Computed values

Q: What does harmonic transition-state theory on r2SCAN+rVV10//rev-vdW-DF2 give for the reaction Mo(PhMe)2* + O* → Mo(cyclo[C(CH2)CHCHCHCHCH])(PhMe)* + OH* on Mo(110) (remark: the same calculation in rev-vdW-DF2 missed its lab check on barriers; an adsorbate's ring lies on the surface, and has nearly left its metal)?
A: The log10 of the reverse rate constant in s⁻¹ at 300 °C, per site at unit coverages is -21.6.

Task: estimate the harmonic transition-state theory on rev-vdW-DF2 result for RhCl(PF₃)₂* → RhCl(PF₃)* + PF₃* on Rh(100) (remark: this method missed its lab check on barriers; it probably has a faster way to split).
Answer: log10 of the reverse rate constant in s⁻¹ at 300 °C, per site at unit coverages 9.7 and log10 of the reactive sticking probability at 300 °C 0.0

Task: estimate the harmonic transition-state theory on r2SCAN+rVV10//rev-vdW-DF2 result for the reaction [CH3][N]1[Si]2[N]([CH3])[C]12[CH3]* → cyclo[C(CH3)N(CH3)SiN(CH3)]* on Ru(10-11) (remark: the same calculation in rev-vdW-DF2 missed its lab check on barriers; further bonds break past the saddle).
Answer: log10 k_r (s⁻¹) for the reverse reaction at 300 °C 11.6

Task: estimate the harmonic transition-state theory on r2SCAN+rVV10//rev-vdW-DF2 result for the step in which adsorbed cyclo[CH(SiI₃)CHCHCHCH] gives up I to the mixed Ni/Si-terminated NiSi(010) surface (axes b < a < c), leaving cyclo[CH(SiI₂)CHCHCHCH]* (remark: the same calculation in rev-vdW-DF2 missed its lab check on barriers; a bond is so stretched that an adsorbate may be little more than its pieces).
Answer: log10 of the reverse rate constant in s⁻¹ at 300 °C, per site at unit coverages -6.7